Calculations on an As dopant on an Al site (As_Al) in alpha-alumina (charge -3, spin 1/2, about C1 symmetry, nucleus: Al with 6 O at 1.83 to 1.98 Å, 4.56 Å from the atom with the most spin) with PBEsol on HSE06 geometries (remark: this charge is never the stable one) yield a ²⁷Al quadrupolar coupling constant of -3.01 MHz and a N↑ − N↓ in the atom's Voronoi cell of 0.007 electrons.